DFT results

Within transition-state theory on ωB97M-V//r²SCAN+rVV10, the reaction O-H* + HfCl4 → O-HfCl3* + HCl (first ligand exchange) on β-Si3N4(0001) bearing 6.0 OH groups and 6.0 NH groups per nm² (surface cell area 1.50 nm²) (remark: r2SCAN+rVV10 missed its lab check on barriers; a lower path may exist; the products lie above the transition state) is found to have a log₁₀ of the first-order rate constant for reaction from the adsorbed state, in s⁻¹, at 400 °C of 3.9.